Calculated properties

DFT-PBE run on orthorhombic HfCoAs (Pnma), non-spin-polarized finished: energy of formation = -0.79 eV per atom
DFT-r2SCAN run on tetragonal Li2Mg (I4/mmm) finished: energy of formation = -0.03 eV per atom